Calculated properties

AuSnSb2 (gold tin antimonide) (I-42d, tetragonal), (110) surface plane, 4.5 Å thick film | TASK | mean density of states in a window of roughly ±0.2 eV centred on EF: 0.550 states/eV per atom
CuHfNS (R-3m), (11-20) surface, 9.0 Å film | HSE12 | ionization energy: 6.0 eV
IrCo3Ag3Cu (P-4m2), neutral Ag-on-Ir antisite, 32-atom cell | DFT (PBEsol) | mean density of states in a window of roughly ±0.4 eV centred on EF: 1.028 states/eV per atom | spin polarization P close to the Fermi level: -64.82 % | total magnetization of the cell: 22.68 μ_B | largest single-site spin moment (m_max): 1.790 μ_B
Bi4SnSiO10 (Cm, monoclinic) | SevenNet-0+D3(BJ) (machine-learned potential) | compression modulus: 61 GPa
Sc2GeO5 (I41/amd) | DFT (PBEsol) | compression modulus: 160 GPa
IrRh2Pt (R-3m), (11-20) surface, 8.1 Å film | HSE12s (remark: doubtful: it includes the strain energy of another functional's geometry) | surface formation energy: 2.6 J m-2
Na2AcYS4 (P2/m), As substituting for S (next to 2 Ac, 3 Na and 1 Y), 1 in 16 | DD-r²SCANH | computed energy gap between occupied and unoccupied states: 1.559 eV | total magnetization of the cell: 1 μ_B
Rb2MoO2S2 (C2/c), Nb substituting for Mo, 1 in 4 | TASK | total magnetization of the cell: 1.005 μ_B | largest single-site spin moment (m_max): 0.320 μ_B
Ta3Mo8 (C2/m), Nb substituting for Ta (site 2 of 2), 1 in 9 | DFT (r2SCAN) | substitution energy E_sub: 0.2 eV
TaNbCN (P3m1, trigonal), neutral vacancy on the carbon sublattice (V(C)) (site 3 of 3), 48-atom host supercell | hybrid DFT (HSE06) | mean density of states in a window of roughly ±0.4 eV centred on EF: 0.302 states/eV per atom
VTaO4 (vanadium tantalum oxide) (P2_1/c, monoclinic) | DFT (PBEsol) | net magnetization: 0.3 μB per atom
SrPb5Te6 (P-31m) | DFT (PBEsol) | modulus of rigidity (Hill average): 19.64 GPa | Young's modulus (Voigt–Reuss–Hill average): 50.89 GPa | max. Γ phonon freq. (computed cell): 128.4 1/cm | ΔE_mix vs. P63/mmc SrTe and P63/mmc PbTe: 2.351 meV per atom | Poisson's ratio (Voigt–Reuss–Hill average): 0.295 | speed of sound (longitudinal, polycrystalline): 2.978 km s⁻¹